Simulation summary

## NiThF6 (space group Fm-3m)
r2SCAN+U results
Néel temperature: 1.6 K
magnetic transition temperature from mean-field theory (MFT): 2.2 K
Curie–Weiss temperature: -2.6 K
magnon bandwidth W: 0.62 meV

## Sr2InTaO6 (space group I4/m, tetragonal)
r2SCAN shifted to the HSE06 gap results
optical absorption edge at 1 μm⁻¹ (direct transitions only): 6.23 eV
calculated absorption edge offset above Eg: 0.31 eV
optical absorption edge at 10 μm⁻¹ (direct transitions only): 6.34 eV
direct absorption coefficient at 589 nm: 0.00 per μm
ideal solar conversion efficiency of a 0.5 micron thick PV cell without phonon-assisted absorption: 0.0 %